First-principles data

r2SCAN predicts that tetragonal Mn4Ni15Ga [P4/mmm] has a volume of 11 Å³/atom.
r2SCAN+U gives Tl2UBr4F2 [C2/m] a volume of 30 Å³/atom.
r2SCAN gives trigonal Ti3Ni2Au [P-3m1] a volume of 14 Å³/atom.
r2SCAN+rVV10 gives monoclinic BiCu2Se3 [C2/m] a volume of 23 Å³/atom.
r2SCAN gives cubic VAl10 [Fd-3m] a volume of 17 Å³/atom.
r2SCAN gives tetragonal ScNi2Rh [P4/mmm] a volume of 13 Å³/atom.
r2SCAN gives cubic Mg3Pt4B3 [I-43d] a volume of 13 Å³/atom.
r2SCAN gives monoclinic LaTiTa3O11 [C2] a volume of 13 Å³/atom.
r2SCAN gives monoclinic Fe4Rh [C2/m] a volume of 12 Å³/atom.
r2SCAN predicts that Sr3Ca7Ga4 [C2/m] has a volume of 34 Å³/atom.
r2SCAN+rVV10 gives trigonal Ta3SBr6Cl [P3m1] a volume of 25 Å³/atom.
r2SCAN predicts that tetragonal Sr2RhZnN [P4/mmm] has a volume of 22 Å³/atom.
r2SCAN+U gives rhombohedral ordered MnIn0.5Ga0.5O3 [R3] a volume of 11 Å³/atom.
r2SCAN predicts that hexagonal Sc6RuGe2 [P-62m] has a volume of 20 Å³/atom.
r2SCAN+U predicts that orthorhombic FrMoF6 [Immm] has a volume of 31 Å³/atom.
r2SCAN predicts that orthorhombic YCo2GeN [Cmcm] has a volume of 13 Å³/atom.